Calculated properties

r²SCAN+rVV10 run on beta-zirconium nitride chloride finished: elastic constant C11 = 179 GPa, elastic constant C12 = 79.2 GPa, elastic constant C13 = 17.2 GPa, elastic constant C33 = 45.5 GPa, elastic constant C44 = 11.1 GPa, elastic constant C14 = 0.1 GPa
r2SCAN meta-GGA run on VMn₆Al₅ [Immm, No. 71] finished: elastic constant C44 = 111 GPa, elastic constant C55 = 17.5 GPa, elastic constant C66 = 116 GPa